First-principles data

| formula | case | theory | equilibrium length of the newly formed Ge-F bond in the optimized product structure [angstrom] | equilibrium length of the newly formed Ge-H bond in the optimized product structure [angstrom] |
|---|---|---|---|---|
| H-terminated Ge(111) with one H per top-layer Ge atom | etch step (*Ge)3GeCl + HF(g) → (*Ge)2GeClF + *GeH (HF breaking the Ge-Ge back bond), 1.25 nm² cell | r²SCAN+rVV10 | 1.77 | 1.55 |